Calculated properties

Crystal	Space group	Functional	Computed smallest vertical gap minus fundamental gap at the TASK level [eV]
monoclinic InO(NO3)	P2/c, monoclinic	TASK	0.15
orthorhombic Ti2SnO5	Cmcm, orthorhombic	TASK	0.31
Cd3SiP2S2	P-4m2	TASK	0.05
tetragonal Cd2Ga4SiP4S4	P-4, tetragonal	TASK	0.02
orthorhombic BaSr2CaSnSeS4	Cmc2_1, orthorhombic	TASK	0.00
monoclinic HfSeS	P2_1/m, monoclinic	TASK	0.19
monoclinic YTa2O5N	Pc, monoclinic	TASK	0.00
cubic Y4C3	I-43d, cubic	TASK	0.00